1. orthorhombic titanium monosilicide (Pnma, No. 62), isolated [100] nanowire with a diameter of 0.42 nm, made, wire stoichiometry Ti$_{3}$Si$_{3}$, 6 atoms in the 1D unit cell, temperature 300 K, axial current flow: PBEsol on rescaled r²SCAN geometries (remark: not checked against measurements; partly reconstructed from the ideal cut; gapped, so only thermal carriers conduct and the value is very unsure) Sharvin conductance 0.0272 G₀, area-specific ballistic conductance G$_{bal}$/A 0.0157 ×10¹⁵ S/m², ballistic G/A as a fraction of the bulk value 0.0618, conductivity normalised by its bulk value at the same constant τ 0.0195
2. orthorhombic titanium disilicide (Cmcm, No. 63), isolated [100] nanowire with a diameter of 0.55 nm, made, wire stoichiometry Ti$_{2}$Si$_{4}$, 6 atoms in the 1D unit cell, temperature 300 K, axial current flow: r2SCAN (remark: not checked against measurements; magnetic here, unlike the bulk, perhaps spuriously) ballistic conductance at -0.2 eV relative to the Fermi level 2.51 G₀, ballistic conductance at -0.1 eV relative to the Fermi level 1.54 G₀, ballistic conductance at +0.1 eV relative to the Fermi level 1.58 G₀, ballistic conductance at +0.2 eV relative to the Fermi level 1.49 G₀